Calculated properties

HSE06@PBE run on InGaZnO4 (R3m, No. 160), Vac_O (q = 0) defect (next to 3 Ga), 28-atom supercell finished: computed widest gap near the Fermi level = 2.290 eV, computed gap between filled and empty levels = 2.290 eV; vs expt.: undoped InGaZnO4 (phase not stated): band gap = 3.4 eV
DFT (r2SCAN) run on TaNbC2 (R-3m, No. 166), (11-20) surface, 6.3 Å thick finished: computed band gap = 0.00 eV
DFT (PBEsol) run on MgV2O6 (Amm2, No. 38) finished: lattice constant a = 5.130 Å, lattice constant b = 5.423 Å, lattice constant c = 9.623 Å, density = 2.757 g/cm³, mean distance to the nearest neighbour = 1.755 Å, mean distance from V to its nearest neighbour = 1.614 Å
DFT (LDA) run on SnPtS4 (P2/m, No. 10) finished: hole mass (harmonic mean over directions) = 0.428 m_e
HSE06@PBE run on sphalerite-type CdSe, (110) surface, 6.6 Å thick finished: computed band gap = 2.20 eV; vs expt.: bulk CdSe (sphalerite, F-43m): band gap = 1.7 eV (300 K, direct)
r2SCAN+rVV10 run on ThNiIn (P-62m), (10-10) surface, 6.3 Å film finished: density of states within about 0.2 eV of the Fermi level = 1.077 states/eV per atom
DFT (r2SCAN) run on NaH (Fm-3m), (001) surface, 16.8 Å film finished: distance between the film's outermost nuclei = 14.37 Å
DFT (PBEsol) run on Sr2CuO3 (Immm), (100) surface, 7.1 Å film (remark: doubtful: it includes the strain energy of another functional's geometry) finished: surface energy = 1.48 J/m2
vdW-DF-C09 run on Cd2AsP3 (C2, No. 5), Cu_i (q = 0) defect, 24-atom cell, chemical potentials of the pure elements (remark: doubtful: it includes the strain energy of another functional's geometry) finished: formation energy = 0.89 eV
B3LYP run on NaBaP (P-62m, No. 189) finished: computed band gap = 2.05 eV
PET-OMat-S (machine-learned potential) run on Ga4P3As (Cm) finished: volume = 21.6 Å³/atom
HSE06@PBE run on Na4Ag4SeSTe2 (I4mm), neutral Te vacancy, 24-atom cell finished: computed widest gap near the Fermi level = 1.101 eV, computed gap between filled and empty levels = 1.101 eV
PW91 run on PtPdGe2 (P21/m, No. 11), (010) surface, 7.3 Å thick (remark: doubtful: it includes the strain energy of another functional's geometry) finished: surface energy = 1.10 J/m2
DFT (LDA) run on CuBiSCl2 (Cmcm, No. 63), Bi_i (q = 0) defect, 30-atom cell, chemical potentials of the pure elements finished: formation energy = 3.86 eV
DFT (PBEsol) run on TiTaSi4 (F222, No. 22), Ga_Si defect (14-fold site), sublattice concentration 1/24 finished: substitution energy = 0.42 eV
PBE+D3 run on double perovskite Cs2AgInF6 (Fm-3m), (110) surface, 9.6 Å film finished: ionization energy = 5.86 eV
hybrid DFT (HSE06) run on GeSc2SeTe3 (Imm2), (010) surface, 8.8 Å film finished: computed smallest direct gap = 1.301 eV
DFT (r2SCAN) run on Al2NP (R-3m, No. 166), (11-20) surface, 4.7 Å thick finished: work function = 4.82 eV
SevenNet-0+D3(BJ) (machine-learned potential) run on B2PN (Cm) finished: bulk modulus = 150 GPa
DFT (PBEsol) run on Ni (Fm-3m, No. 225), Au_Ni defect, sublattice concentration 1/27 finished: lattice constant a = 3.493 Å, mean distance from the doped site to its 12 nearest neighbours = 2.524 Å, change in volume per atom = 2.514 %
DFT (LDA) run on CaI2 (Pnnm, No. 58), (001) surface, 6.8 Å thick finished: surface energy = 0.41 J/m2
rev-vdW-DF2 run on Ge2SeTe (P21/m, No. 11), atomically thin sheet, 1-layer finished: ionization energy = 4.47 eV
DFT (PBEsol) run on FeCo5 (P-6m2) finished: largest spin moment on one atom = 2.285 μB
PW91 run on TaC, film with its surfaces parallel to the (110) planes, around 10 angstroms thick, outermost tantalum swapped out for niobium finished: work function = 3.90 eV